Computed values

Crystal  System  Theory  Shortest Co-N bond length (center to ligand) [angstrom]  Longest cobalt-nitrogen distance from centre to ligand [angstrom]  Central Co atomic charge from intrinsic atomic orbitals [e]  QTAIM charge on the central Co [e]
gaseous Co(triaz)3  triaz: 1,3-diisopropyltriazenido  PBE0-D3(BJ)  1.908  1.938  1.07  1.33